Calculations on InAl2As3 (space group Pmn21, No. 31) with PBEsol+D3 yield a hole effective mass m_h* harmonically averaged over directions of 0.344 m_0.
Calculations on ordered In0.8Al0.2As (space group I-4, No. 82) with DFT (r2SCAN) yield an a of 9.509 angstrom, a lattice constant c of 6.019 angstrom, a density of 5.253 g/cm3, a ⟨d_NN⟩ of 2.550 angstrom and a minimum nearest-neighbour distance of 2.468 angstrom.
Calculations on the neutral barium vacancy (V_Ba) (11-fold site) in Ba2TiSe4 (space group P21/m, No. 11) (28-atom cell, from the pure elements) with MACE-MPA-0+D3(BJ) (machine-learned potential) yield a formation energy E_f of 5.95 eV.
As measured, ZnTe (cubic, F-43m) has an electron affinity of 3.53 eV (298 K). Calculations on a sheet of ZnTe (space group R-3m) (2 layers) with mTASK yield an E_vac − E_CBM of 3.37 eV.
Calculations on germanium incorporated on the antimony sublattice (Ge_Sb) (next to 3 Pt) in Ba2PtCuSb2 (space group P-6m2, No. 187) (1 in 8) with MS-PBEl yield a N(E) within ~0.4 eV of E_F of 0.365 states/eV per atom.
Calculations on W2Ru4IrPt (space group Amm2, No. 38) with MACE-MPA-0 (machine-learned potential) yield an enthalpy of formation of -0.21 eV atom⁻¹.
Calculations on selenium incorporated on the sulfur sublattice (Se_S) in MgSc3S (space group Pm-3m, No. 221) (12.5% Se) with DFT (PBEsol) yield a N(E) within ~0.4 eV of E_F of 0.930 states/eV per atom.
Calculations on YZnAsO (space group R-3m, No. 166) with DFT (r2SCAN) yield an enthalpy of formation of -2.04 eV atom⁻¹.
With DD-r2SCANH, we obtain for a neutral interstitial hydrogen atom (H_i) in NaAg2AlF6 (space group R-3, No. 148) (30-atom cell) a calculated ε(lowest unoccupied) − ε(highest occupied) of 4.103 eV, a net magnetic moment of the simulation cell (spin only) of 1 Bohr magnetons and a highest spin moment of any atom of 0.212 Bohr magnetons.
Calculations on sodium incorporated on the lanthanum sublattice (Na_La) in rhombohedral LaNiO3 (1 in 8) with DFT (r2SCAN) yield a spin polarisation in the vicinity of the Fermi level of 55.49 %.
With hybrid DFT (HSE06), we obtain for Fe2Co5Ni2Pd3 (space group C2/m, No. 12) (remark: doubtful: it includes the strain energy of another functional's geometry) an enthalpy of formation of -0.18 eV atom⁻¹.
With hybrid DFT (HSE06), we obtain for Sc substituting for Ta in TaPd (space group P4/nmm) (1 in 16) a substitutional energy of -0.82 eV.